Computed values

Q: What does r²SCAN+rVV10 give for 3-atom Nb nucleus on an Al(111) substrate (most stable flat-lying geometry)?
A: The shortest Nb-Nb distance within the cluster is 2.53 Å, the shortest distance to a surface Al atom is 2.66 Å, the net Hirshfeld spin moment on the cluster is 0.0 μB and the adhesion energy against the free cluster frozen in this shape (positive if bound) is 8.63 eV.

Q: What does r2SCAN meta-GGA give for solute In atoms in trigonal divanadium nitride (V2N) (P-31m, No. 162) (rich limits from the elemental reference phases or the onset of spontaneous vacancy formation, neglecting secondary compound phases) (remark: not checked against measurements)?
A: The equilibrium activation energy of diffusion as an interstitial, from its most stable site (V-rich) is 5.73 eV and the equilibrium activation energy of diffusion as an interstitial, from its most stable site (N-rich) is 7.37 eV.

Task: estimate the harmonic transition-state theory on optB88-vdW//rev-vdW-DF2 result for the reaction SiCl3OC(CH3)(CHC(CH3)(O))* → acac* + SiCl3* on Ni/Si-terminated NiSi(010) (axes b < a < c) (acac: acetylacetonate) (remark: the same calculation in rev-vdW-DF2 missed its lab check on barriers; a lower, chelated state may have been missed; the path may rise further; only an estimate, as no saddle converged).
Answer: log10 of the forward rate constant in s⁻¹ (200 °C) 7.9, log10 of the forward rate constant in s⁻¹ (300 °C) 8.8 and log10 of the forward rate constant in s⁻¹ (400 °C) 9.4

Task: estimate the ωB97X-V result for the product complex (PC) for the ligand exchange RuOF4(g) + GeH4(g) → RuH(O)F3(g) + GeH3F(g) (S = 0).
Answer: Ge-F distance (bond that the reaction forms) 1.79 Å and Ge-F Mayer bond order (bond that the reaction forms) 0.73

Task: estimate the r2SCAN meta-GGA result for the S–Zn complex (SSi–ZnSi) in diamond cubic silicon (ground-state configuration in each charge state).
Answer: relaxation volume (charge 0) 0.2 Å³, slope of the formation energy with tensile biaxial strain in the (001) plane (charge 0) -2 meV/% and slope of the formation energy with tensile strain under uniaxial stress along [110] (charge 0) -1 meV/%

Q: What does harmonic transition-state theory on optB88-vdW//rev-vdW-DF2 give for the elementary step Zr(C2H5)I3* → Zr(C2H4)I3* + H* on D0₂₃-type ZrAl3(110) with Al termination (remark: the same calculation in rev-vdW-DF2 missed its lab check on barriers; the barrier may be too low, as DFT didn't follow the whole path)?
A: The log10 of the forward rate constant in s⁻¹ (200 °C) is 6.7, the log10 of the forward rate constant in s⁻¹ (300 °C) is 7.8, the log10 of the forward rate constant in s⁻¹ (400 °C) is 8.7 and the log10 of the backward rate constant in s⁻¹ (300 °C, per site at unit coverages) is 6.7.

Task: estimate the TASK on r²SCAN+rVV10 geometries result for 2H-stacked MoS2 (P63/mmc) in which ruthenium substitutes for 4.17% of the molybdenum atoms (impurity density 7.7×10²⁰ cm⁻³) (bulk layered crystal, periodic neutral dopants, undoped r2SCAN+rVV10 lattice, site symmetry mm2, no SOC) (remark: not checked against measurements; another form is close in energy, and other methods may prefer it; the valence band edge is ill-defined).
Answer: shift on doping of the lowest level into which the valence band edge splits -0.104 eV, spectral weight of the lowest level into which the valence band edge splits 78 %, shift on doping of the second-lowest level into which the valence band edge splits 0.199 eV and spectral weight of the second-lowest level into which the valence band edge splits 18 %

Task: estimate the PBEsol on r²SCAN+rVV10 geometries result for a vacuum-separated HfO2 (-111) slab containing 6 cation layers and constructed from the monoclinic structure (space group P21/c) (with 2 H2O taken up on each face, doped with 1 La for Hf and 1 interstitial H per 44 Å² cell, dopants in the outermost cation layer) (remark: not checked against measurements; sensitive to the arrangement of H).
Answer: change on doping in the vacuum-level step (face near the dopants minus far face) -0.18 eV

Q: What does HSE06 on r²SCAN geometries give for cubic BN (F-43m) with Zn on 6.25% of the B sites (5.3×10²¹ cm⁻³) (periodic array of neutral dopants, at the undoped r2SCAN lattice, no spin-orbit coupling) (remark: not checked against measurements; its carriers are neither clearly free nor bound)?
A: The shift of the conduction band edge on doping (aligned at the host's cores) is 0.238 eV, the spectral weight kept by the conduction band edge is 93 % and the share of the conduction band edge on Zn is 9.2 %.

Q: What does PBE0-D3(BJ)/SMD//B3LYP-D4 give for the aqueous reaction S(O)2(OH)(OOH) + H16OSi10 (SMILES O[Si]12[SiH2][SiH]3[SiH2][SiH]([SiH2][SiH]([SiH2]3)[SiH2]1)[SiH2]2) → H2SO4 + H16O2Si10 (SMILES O[Si]12O[SiH2][SiH]3[SiH2][SiH]([SiH2][SiH]([SiH2]3)[SiH2]1)[SiH2]2) (1 M undissociated species in pure water, implicit solvent only) (remark: checked against only a few measurements)?
A: The Gibbs energy of reaction at 25 °C is -494.6 kJ/mol.

Task: estimate the r²SCAN+rVV10 result for Pd_4 cluster on the clean ZrN(100) surface (most stable configuration found, no reaction with the surface) (remark: this method missed its lab check; the program warned about an electronic state; this method wrongly makes the bulk metal magnetic).
Answer: energy per atom relative to the bulk metal 0.55 eV

Task: estimate the rev-vdW-DF2 result for the band of the N-C stretch of CH3 bonded to N (mixed with the C-C stretch of CH3 bonded to C; the 3rd highest in wavenumber of 3 such; 2 modes per cell) at the reacting site after the step N-H* + Hf(NEtMe)4 → N-Hf(NEtMe)3* + HNEtMe on NH2/H-terminated AlN(10-10) (one NH2 on each surface Al, one H on each surface N) (computational cell 0.9 nm² in area) (remark: not checked against measurements; the product may have lower forms).
Answer: infrared intensity (per cell, field normal to the surface) 5.0 km/mol